First-principles data

compound; system; functional; remark; saddle-point energy with respect to the gaseous reactant [eV]
(CH3)2NNH2* → CH3N(CH2)NH2* + H* on Ru(0001) precovered with 9.8 CO/nm²; 1.02 nm² cell; optB88-vdW//rev-vdW-DF2; "the same calculation in rev-vdW-DF2 missed its lab check on clean surfaces' barriers; the layer rearranges into a higher form than its reference, and a lower one may exist; any barrier to entering the layer is left out"; -0.64
dissociation step *(CH3)2NNH2 → *N(CH3)2 + *NH2 on Cl/Ir(111) with 7.8 Cl atoms per nm² already on the surface; 1.03 nm² cell; r2SCAN+rVV10//rev-vdW-DF2; "the same calculation in rev-vdW-DF2 missed its lab check on clean surfaces' barriers; the barrier may be too high, as the path starts above the reactants' lowest state; the saddle has no imaginary mode on a rigid slab; the layer rearranges into a higher form than its reference, and a lower one may exist; the search may have missed a lower arrangement of the layer; any barrier to entering the layer is left out"; 0.07
reaction Mo(PhEt)2* → Mo(PhEt)* + PhEt* on Mo(110) precovered with 0.6 PhEt per nm²; 1.75 nm² cell, PhEt: ethylbenzene; RPBE//rev-vdW-DF2; "the path may rise further; any barrier to entering the layer is left out; only an estimate, as no saddle converged"; 1.70
elementary step Al(CH3)3* → Al(CH3)2* + CH3* on the Rh(111) surface precovered by acetylacetonate (1.9 per nm²); 1.57 nm² cell, acac: acetylacetonate; rev-vdW-DF2; this method missed its lab check on clean surfaces' barriers; -1.88
reaction Ti(N(CH3)2)2Cl2* → Ti(N(CH3)2)Cl2* + N(CH3)2* on Si-terminated C54-TiSi2(111) precovered with 3.7 N(CH3)2 per nm²; 1.36 nm² cell; RPBE//rev-vdW-DF2; "the barrier may be too high, as the path starts above the reactants' lowest state; the layer rearranges into a higher form than its reference, and a lower one may exist"; 5.03